DFT results

Compound & Symmetry & Functional & Bulk modulus B [GPa] \\
\hline
LaPt$_{4}$ & P6/mmm, hexagonal & DFT-r2SCAN & 168 \\
Ba$_{8}$O$_{7}$(O$_{2}$) & P4/mbm, tetragonal & DFT-r2SCAN & 74 \\
KLiAgSbSeS$_{3}$ & P1, triclinic & r2SCAN+rVV10 & 31 \\
Rb$_{2}$CuTaSe$_{4}$ & Fddd, orthorhombic & r2SCAN+rVV10 & 21 \\
Pt$_{2}$Cu & Pnma, orthorhombic & r2SCAN+rVV10 & 245 \\
RbKHg$_{2}$F$_{6}$ & Pmc2$_{1}$, orthorhombic & r2SCAN+rVV10 & 55 \\
Mn7CrSi16O40 & P1 & r2SCAN+U & 141 \\
CaMgSe$_{2}$ & Fd-3m, cubic & r2SCAN+rVV10 & 60 \\
La2Rh3Al & R-3m & DFT-r2SCAN & 117 \\
Ba$_{2}$PtCu$_{2}$ & Immm, orthorhombic & DFT-r2SCAN & 47 \\
CsTa6C3Se6 & P-31m & DFT-r2SCAN & 52 \\
AcIrSe$_{3}$ & Pnma, orthorhombic & DFT-r2SCAN & 84 \\